Calculated properties

Compound, Symmetry, Case, Theory, Remark, Result
dissociative attachment process e + CoOCl2 → O⁻ + CoCl2 in the gas phase, -, -, CCSD(T)//ωB97X-D3(BJ), not checked against measurements; some of this molecule's thresholds have a large triples correction, thermochemical reaction threshold ΔE(0 K) 0.61 eV
substitutional V on the W site next to a vacancy of Se in a freestanding 2H-WSe2 monolayer, -, -, rev-vdW-DF2, -, most stable charge state for E_F at midgap -1 e
amorphous In-Ga-Zn-O (In:Ga:Zn = 1:4:1), -, "Ga atom (bonded to 6 O; 3.15 Å from the defect) at an O vacancy holding two H (charge 0; as two H on metals; the missing O was bonded to 1 In and 2 Ga; nearest metals Ga at 2.1 Å, Ga at 2.4 Å, In at 2.5 Å, Ga at 2.9 Å and Ga at 3.3 Å)", r2SCAN, not checked against measurements; a learned potential made the glass; with the core hole its sign may differ, "Ga 1s XPS binding energy shift (initial-state approximation) referenced to the mean of all Ga sites in the defect-free film 0.06 eV; Ga 1s binding energy shift in the initial-state approximation, relative to the same atom without the defect 0.28 eV"
underdense amorphous InGaZnO4 of density 4.75 g/cm³, -, "O atom (bonded to 1 In and 3 Zn at 1.93 to 2.18 Å), defect-free, melt-quenched sample 1", r2SCAN, such values missed their lab check; a learned potential made the glass, ¹⁷O quadrupole coupling constant (C_Q) 2.05 MHz; EFG tensor asymmetry 0.80
a-Ga-Zn-O (cation ratio Ga:Zn = 1:5), -, "Zn atom (bonded to 3 O; to 4 O without the defect; 1.57 Å from the defect) at an O vacancy (charge 0; the missing O was bonded to 1 Ga and 3 Zn; nearest metals Zn at 1.3 Å, Zn at 1.6 Å, Zn at 1.8 Å, Ga at 2.3 Å and Zn at 3.3 Å)", r2SCAN, such values missed their lab check; a learned potential made the glass, ⁶⁷Zn quadrupolar coupling constant C_Q 10.5 MHz; EFG tensor asymmetry 0.45
amorphous In-Ga oxide (In:Ga = 1:5), -, "O atom (bonded to 1 In and 2 Ga; 2.70 Å from the defect) at interstitial H (charge -1; as a hydroxyl; nearest metals Ga at 2.5 Å, In at 2.6 Å, Ga at 2.7 Å, Ga at 3.0 Å and Ga at 3.1 Å)", r2SCAN, "not checked against measurements; a learned potential made the glass; metals trap two of the electrons, and in HSE06 such forms are almost never as stable as charge +1; without the cell's charged background, about 0.2 eV higher per unit of positive charge; with the core hole its sign may differ", "O 1s XPS binding energy shift (initial-state approximation) referenced to the mean of all O sites in the defect-free film -0.63 eV; O 1s binding energy shift in the initial-state approximation, relative to the same atom without the defect -0.54 eV"
gaseous BeS, -, name: beryllium monosulfide, ωB97M-V//ωB97X-D3(BJ), -, weight of S-centered 3p orbitals in the vertical-ionization hole orbital 91 %; fraction of the orbital vacated by vertical ionization not spanned by the occupied free-atom shells 9 %; RMS radius of the orbital vacated by vertical ionization 1.4 angstrom
gas-phase reaction BiH2(OiPr) → BiH + iPrOH, -, -, ωB97M(2)//PBE0-D3(BJ), not checked against measurements; spin-orbit coupling is treated only roughly, ΔH(298 K) of reaction 4.4 kJ mol⁻¹
borophosphosilicate glass with three B and two P to 14 Si (modelled as Si28B6P4O75), -, "one NH3 molecule, at one cell's bottleneck, in a ring of 8 Si, 3 B, 1 P and 12 O atoms, centred 2.08 Å from the nearest atom of the undisturbed glass, closest contact H to O 1.91 Å", r²SCAN on r²SCAN+rVV10 geometries, not checked against measurements; the glass is a bond-switching model; a lower path may be missing, energy barrier for permeation from the gas phase to the highest saddle point on the most favourable path through the glass 0.82 eV
F⁻-induced Ge-Ge bond breaking in Ge(GeH3)(OH)2-GeH3 (a germanium cluster model) in water, -, "direct mechanism with no adduct intermediate, 3 additional explicit waters, etchant concentration 1 mol/L", r²SCAN-D4/SMD//B3LYP-D4, this method missed its lab check; the change with temperature is unreliable; ωB97M-V's barriers for Ge and SiGe are far above those from measured etch rates, log10(k_Eyring/s⁻¹) per bond at 80 °C with 1 mol/L etchant -3.8
rhombohedral NiTe, "R-3m, No. 166", r2SCAN-optimized geometry, LAK, "without dispersion, so weakly bound layers or chains may lie too far apart", Fermi velocity averaged over the Fermi surface 5.24 ×10⁵ m/s
unimolecular decomposition of CH2ClBr(g) to CHClBr(g) and H(g), -, -, ωB97M-V//ωB97X-D3(BJ), not checked against measurements, 0 K bond dissociation energy 4.09 eV
dissociative electron attachment to gas-phase BHBr2 yielding BHBr⁻ + Br, -, -, CCSD(T)//ωB97X-D3(BJ), not checked against measurements, thermochemical reaction threshold ΔE(0 K) 3.40 eV
gas-phase EI fragmentation pathway Ir(CO)2(NO) + e⁻ → [Ir(CO)2]⁺ + NO + 2e⁻, -, -, PBE0-D3(BJ)//ωB97X-D3(BJ), not checked against measurements; a ground state's spin is unsure, thermochemical reaction threshold ΔE(0 K) 10.63 eV
transition state of the gas-phase ligand exchange Pt(CH3)2(cod) + BH3 → PtH(CH3)(cod) + BH2CH3, -, "singlet path; cod: 1,5-cyclooctadiene", ωB97X-D3(BJ), -, unsigned imaginary frequency ν_i 214 cm⁻¹; bond length d_Pt–B of the additional bond between the two reacting species 2.52 angstrom; Mayer bond order of the additional Pt–B bond between the two reactants 0.21; Hirshfeld partial charge summed over the first reactant's atoms 0.30 e
hexagonal wurtzite AlN with a cation-site Si fraction of 2.08% and an anion-site C fraction of 2.08%, -, "zero stress, single Al47SiCN47 SQS, monodomain state", HSE06, not checked against measurements, "piezoelectric modulus e33 1.53 C/m²; piezoelectric modulus e31 -0.60 C/m²; piezoelectric modulus e15 -0.32 C/m²; e31,f -1.04 C/m²"
CHCCH(ads) → CHCC(ads) + H(ads) on the Mo(321) surface, -, -, harmonic transition-state theory on optB88-vdW//rev-vdW-DF2, the same calculation in rev-vdW-DF2 missed its lab check on barriers, "log10 of the rate constant of the forward reaction in s⁻¹ at 200 °C 7.3; log10 of the rate constant of the forward reaction in s⁻¹ at 300 °C 8.4; log10 of the rate constant of the forward reaction in s⁻¹ at 400 °C 9.2; log10 of the reverse rate constant in s⁻¹ at 300 °C, per site at unit coverages 2.8"
gaseous MoCl⁻, -, "septet, anion of: molybdenum monochloride", ωB97X-D3(BJ), a ground state's spin is unsure, charge on the Mo atom from Hirshfeld population analysis (HPA) -0.47 e; charge on the Cl atom from Hirshfeld population analysis (HPA) -0.53 e; Hirshfeld spin population on the Mo atom 5.85; Hirshfeld spin population on the Cl atom 0.15
Y3Rh3Ga8, Immm, "r2SCAN structure, axes a < b < c", r²SCAN with spin–orbit coupling, -, "specific Sharvin conductance, (001) plane 0.259 ×10¹⁵ S/m²; specific Sharvin conductance, (100) plane 0.373 ×10¹⁵ S/m²; specific Sharvin conductance, (010) plane 0.407 ×10¹⁵ S/m²; specific Sharvin conductance, (110) plane 0.380 ×10¹⁵ S/m²; specific Sharvin conductance, (101) plane 0.370 ×10¹⁵ S/m²; specific Sharvin conductance, (011) plane 0.368 ×10¹⁵ S/m²"
"amorphous SiO2 after drying, with 1.4 free OH/nm² and exposed, strained Si centers", -, "C atom (bonded to H and 2 C; one of 5 alike) of intact adsorbed PhSH, areal coverage of 0.69 per square nanometer", r²SCAN ΔSCF on r²SCAN+rVV10 geometries, "its lab check passed, but had no case like this; one small patch, and a learned potential made the glass; the surface is metastable, as it has a lower form", C 1s XPS binding energy referred to the vacuum level of the surface before adsorption and calibrated to a single measured peak 290.78 eV
dissociative electron attachment to gas-phase SbO2 yielding SbO⁻ + O, -, -, CCSD(T)//ωB97X-D3(BJ), not checked against measurements, thermochemical reaction threshold ΔE(0 K) 1.52 eV
solid Zn(hmds)2, -, 4 formula units per primitive cell of the P21/c molecular crystal, PBE0-D4//rev-vdW-DF2, the same calculation in rev-vdW-DF2 missed its lab check on differences between like compounds, static sublimation energy without vibrational contributions 103.5 kJ mol⁻¹; molar sublimation enthalpy Δ_subH_m(298 K) 99.0 kJ mol⁻¹; dispersion component (D4) of the static energy of sublimation 125.1 kJ mol⁻¹
the reaction Ru(tmm)* → Ru* + tmm* on Ru(0001), -, tmm: trimethylenemethane, r²SCAN+rVV10//rev-vdW-DF2, the same calculation in rev-vdW-DF2 missed its lab check, activation barrier relative to the adsorbed reactant 0.60 eV
gas-phase dissociation SiH3(OMe) → SiH3 + OCH3, -, -, B2GP-PLYP-D3(BJ)//ωB97X-D3(BJ), not checked against measurements, 0 K bond dissociation energy 4.69 eV
substitutional Cl on Al sites at the RhAl(110)/O-terminated α-quartz SiO2(0001) coincidence interface, -, "Γ = 1/1.25 atoms/nm², 10:6 interface supercell, twisted by 0°, SiO2 lattice strained 0.9% and -1.1%", RPBE, "not checked against measurements; an idealized interface, with no sites tried inside the SiO2; the partner has distorted; a lower structure may exist; a lower, rearranged form isn't counted; the solute relaxes over 1 Å off that site", energy change on moving the solute from a substitutional site in bulk RhAl to the most stable segregation site -2.21 eV
pristine Si(001)(2×1), -, "band of the rock of SiH3 bonded to Si (mixed with the antisymmetric Si-C stretch of C bonded to four Si; rock of SiH2 bonded to C and Si; the higher in wavenumber of 2 such; one mode per cell) at the reacting site after the step Si2H6(g) → Si2H5* + H* (at the two atoms of one dimer (bare Si and bare C)), 2.4 nm² surface cell", rev-vdW-DF2, "not checked against measurements; the product may have lower forms; less sure, as it couples to atoms that were held", infrared intensity per cell for polarization perpendicular to the surface 0.0 km/mol
RhAl(110) slab with one I atom substituted at the Al site 2.2 Å below its Al/Rh-terminated surface, -, -, r²SCAN+rVV10 on rescaled rev-vdW-DF2 geometries, the same calculation in rev-vdW-DF2 missed its lab check on pure metals, "incorporation energy of I in place of Al (I supplied by gaseous HI minus ½ H2, displaced atom going to crystalline Al) 5.77 eV; E_segr from a like site at 4.3 Å depth to this site (negative if exothermic) -1.11 eV"
interstitial H near the a-Al2O3/a-In3GaZn2O8 interface, -, "3.3 Å inside a-In3GaZn2O8 from interface 2, coordinated by 1 O (q = +1) or by 1 In and 1 Zn (q = -1)", HISS, one site in one model; shallow levels aren't counted, thermodynamically stable charge state for all Fermi levels in the gap of amorphous In3GaZn2O8 1 e
orthorhombic TaSn2, "Fddd, No. 70", "relaxed using the r2SCAN functional, a the shortest axis and c the longest", PBEsol + Boltzmann transport with a constant mean free path, the same calculation in r2SCAN missed its lab check, apparent Hall density at T = 295 K based on the magnitude of the average R_H 7.36 ×10²² cm⁻³; 295 K Hall mobility per nm of MFP 0.464 cm² V⁻¹ s⁻¹
CH2NH* → CH2N* + H* on Al/Sc-terminated Al3Sc(111), -, -, harmonic transition-state theory on RPBE//rev-vdW-DF2, -, "log10 of the rate constant of the forward reaction in s⁻¹ at 200 °C 0.0; log10 of the rate constant of the forward reaction in s⁻¹ at 300 °C 2.3; log10 of the rate constant of the forward reaction in s⁻¹ at 400 °C 4.0; log10 of the reverse rate constant in s⁻¹ at 300 °C, per site at unit coverages 1.6; log10 of the probability of reaction per surface impingement from the gas at 300 °C -4.2"
first transition state in the aqueous cleavage of the Al-O bond of [Al(OH)3-OSi(OH)3]⁻ (a cluster model of a silicate of Al) by HF2⁻, -, "3 further explicit waters, etchant at 1 mol/L, a path on which the metal first binds the new group; at this point: Al-F forms", B3LYP-D4/C-PCM, continuum solvation is poor at so high a charge, Al–O distance to the leaving group 1.759 angstrom; imag. freq. (abs. value) 152 cm⁻¹; Al-F distance (forming bond) 2.423 angstrom; ∠(incoming group···central atom–leaving group) 83 deg
reaction NiH(tmeda)Cl* + H* → Ni(tmeda)Cl* + H2* on Al/Ni-terminated NiAl(110), -, tmeda: tetramethylethylenediamine, optB88-vdW//rev-vdW-DF2, this method puts whole depositions too far uphill, ΔE of reaction with adsorbates at infinite separation 0.61 eV